{"formula": "TlTmS2", "sg": "R-3m", "case": "(10-14) surface, ending in S over TlTm, from the bulk band edges", "xc": "r²SCAN+rVV10", "remark": "4f levels left out", "ionization potential [eV]": 4.4}